DFT results

At the revPBE level, MgPtAgGa (space group F-43m) shows a density of states within about 0.2 eV of the Fermi energy of 0.310 states/eV per atom and an avg. Fermi velocity v_F of 10.49 10⁵ m/s.
At the DFT (PBE) level, La2WTe6 (space group R-3) (under 1.5 GPa pressure) shows a density of states within about 0.2 eV of the Fermi energy of 0.693 states/eV per atom.
At the DFT (PBE) level, HfNbC2 (space group P4/mmm) shows a density of states within about 0.2 eV of the Fermi energy of 0.304 states/eV per atom and an avg. Fermi velocity v_F of 6.992 10⁵ m/s.
According to DFT (PBE), nickeline (nickel arsenide) has a density of states within about 0.2 eV of the Fermi energy of 0.598 states/eV per atom and an avg. Fermi velocity v_F of 5.252 10⁵ m/s.
At the optB88-vdW level, Mg4VN4 (space group P-43m) (+1.2% biaxial strain in the (110) plane) shows a density of states within about 0.2 eV of the Fermi energy of 0.323 states/eV per atom, a spin polarization near the Fermi level of 99.97 % and a maximum local spin moment of 1.010 Bohr magnetons.
At the DFT (PBEsol) level, ScTe (space group Fm-3m) (on the lattice of ScSe) shows a density of states within about 0.2 eV of the Fermi energy of 0.513 states/eV per atom and an avg. Fermi velocity v_F of 7.315 10⁵ m/s.
According to revPBE, CuAl (space group Fd-3m) has a density of states within about 0.2 eV of the Fermi energy of 0.421 states/eV per atom and an avg. Fermi velocity v_F of 8.742 10⁵ m/s.
At the DFT (PBE) level, NbWO4 (space group Cmmm) (sheared by +6.75% between the [001] and [100] axes) (remark: doubtful: the average over energy may be far from the value at the Fermi level itself, and can even change the other way) shows a density of states within about 0.2 eV of the Fermi energy of 0.477 states/eV per atom.
At the DFT (LDA) level, CoNi2Si6 (space group Immm) (uniaxially strained by -1% along [010]) shows a density of states within about 0.2 eV of the Fermi energy of 0.156 states/eV per atom.
According to DFT (PBEsol), NbHf2MoC4 (space group Cmm2) (lattice fixed to that of NbW2MoC4) has a density of states within about 0.2 eV of the Fermi energy of 0.595 states/eV per atom.
According to DFT (PBE), Ge (germanium) (space group Ia-3) has a density of states within about 0.2 eV of the Fermi energy of 0.189 states/eV per atom and an energy relative to the P43212 phase of -2.83 meV/atom.
According to DFT (PBE), a 2D sheet of ReSSe has a density of states within about 0.2 eV of the Fermi energy of 0.530 states/eV per atom and a mean in-plane stiffness (2D Young's modulus) of 86.89 N/m.